DFT results

SevenNet-l3i5 (machine-learned potential) gives rhombohedral MnAgSe2 [#160] a bulk modulus of 61 GPa.
r2SCAN gives monoclinic NbRb2Br6 [#12] a density of 4.137 g/cm³, a mean distance to the nearest neighbour of 2.836 Å, a lattice constant a of 12.99 Å, a lattice constant b of 7.501 Å, a lattice constant c of 7.499 Å and a β of the conventional cell of 125.3 °.